Within DFT-r2SCAN, the B_{Si}–C_{Si} complex in beta-silicon nitride (total spin moment of 1 μB in the 0 charge state and 0 μB in the -1 charge state, with a metastable structure in the 0 charge state) (remark: the pair isn't bound at some charges) is found to have a generalised configuration coordinate offset ΔQ between the 0 and -1 charge states of 0.88 amu^½ Å and a ΔR_max between charge states 0 and -1 of 0.08 angstrom.
Y on Ti's site in rutile TiO2 (space group P42/mnm) (net spin 1 μB at charge 0 and 0 μB at charge -1) was studied in DD-r²SCAN (remark: depends on the cell's size), where its generalised configuration coordinate offset ΔQ between the 0 and -1 charge states equals 2.84 amu^½ Å and its ΔR_max between charge states 0 and -1 equals 0.20 angstrom.
The Se_{Si}–Ni_{i} complex in diamond cubic silicon (overall spin moment 0 μB when the defect charge is +2, 1 μB when it is +1) was studied in HISS, where its generalised configuration coordinate offset ΔQ between the +2 and +1 charge states equals 1.26 amu^½ Å and its ΔR_max between charge states +2 and +1 equals 0.14 angstrom.
The Sc_{Hf}–V_{O} complex in HZO (HfZrO4) (space group Pc, no. 7) (on the O sublattice with 2 Hf and 1 Zr neighbours, average bond length 2.11 Å, total magnetization 1 μB for q = +2 and 0 μB for q = +1) was studied in DFT-HSE06, where its generalised configuration coordinate offset ΔQ between the +2 and +1 charge states equals 2.76 amu^½ Å and its ΔR_max between charge states +2 and +1 equals 0.18 angstrom.